Simulation summary

Q: What does DFT-r2SCAN give for Y substituting for Am (YAm) in a sheet of AmOBr (x_Y = 12.5%) (remark: doubtful)?
A: The average DOS within approximately ±0.4 eV of the Fermi level is 0.697 states/eV per atom and the spin polarization around the Fermi energy is 100 %.

Task: estimate the DFT-r2SCAN result for Al substituting for Ge (AlGe) (site 2 of 2) in MnFe2Ge3 in Cmmm (substitution level 1/18).
Answer: lattice constant a 4.972 Å, b 8.664 Å, c lattice constant 4.119 Å, average distance from the dopant site to its 6 nearest neighbors 2.540 Å and relative change in volume per atom -0.209 %

Q: What does r2SCAN+rVV10 give for TiCu3O4 in Cm?
A: The average DOS within approximately ±0.4 eV of the Fermi level is 0.478 states/eV per atom.

Task: estimate the DFT (LDA) result for a neutral In vacancy (VIn) (next to 3 S) in In6Se3S2 in C2/m (33-site supercell) (remark: doubtful).
Answer: average DOS within approximately ±0.4 eV of the Fermi level 0.196 states/eV per atom

Task: estimate the vdW-DF-cx result for the (100) facet of Y2Ge5 in Pmmn (9.7 Å thick film).
Answer: average DOS within approximately ±0.2 eV of the Fermi level 0.466 states/eV per atom

Q: What does DFT-PBEsol give for Na substituting for Y (Na_Y) in fergusonite-type YVO4 (substitution level 1/4) (remark: doubtful: it relaxed to a cell whose proportions differ from the given one's by over 8%)?
A: The theoretical largest gap near E_F is 2.743 eV and the theoretical occupied-unoccupied gap is 0.000 eV.
Measurements on undoped YVO4 (I41/amd) find a band gap of 3.7 eV (host lattice of activated phosphor).

Q: What does DFT-r2SCAN give for the (010) surface of OsTe2 in Pnnm (6.4 Å film)?
A: The surface formation energy is 1.10 J m-2.

Task: estimate the DFT-r2SCAN result for Sn substituting for Sb in In3GaAs2Sb2 in Pmm2 (1 in 8).
Answer: lattice constant a 4.381 Å, b 8.824 Å, c lattice constant 6.251 Å, average distance from the dopant site to its 4 nearest neighbors 2.723 Å and relative change in volume per atom -0.038 %